First-principles data

Q: What does transition-state theory on r²SCAN+rVV10 give for bis(tert-butylimido)bis(dimethylamido)molybdenum adsorbed on a full inhibitor layer of acetic acid (bound by AcOH + OH* → C2H3O2* + H2O; 3.4 per nm²) on non-crystalline SiO2 with 4.1 surface OH groups per square nanometer (1.45 nm² surface unit cell) (remark: not checked against measurements; one patch of a glass that a learned potential made; the slab has a lower form; with estimated vibrations)?
A: The Arrhenius parameter E_a of molecular desorption at 250 °C is 0.77 eV, the base-10 logarithm of the Arrhenius A factor for non-dissociative desorption in s⁻¹ at 250 °C is 19.7, the decadic logarithm of the molecular desorption rate constant in s⁻¹ at 150 °C is 10.6 and the decadic logarithm of the molecular desorption rate constant in s⁻¹ at 250 °C is 12.3.